crystal; case; theory; remark; smallest pseudocubic lattice constant [angstrom]; b_pc (a_pc ≤ b_pc ≤ c_pc) [angstrom]; long-axis lattice parameter of the pseudocubic cell [angstrom]
defective monoclinic Hf0.5Zr0.5O2 (P21/c) containing non-charge-compensated O vacancies, 1.56% of O sites; epitaxially strained to the (001) plane of the polar phase at +2% biaxial strain, in its own lowest-energy orientation, single Hf16Zr16O63 SQS; r²SCAN+rVV10; not checked against measurements; 5.134; 5.140; 5.354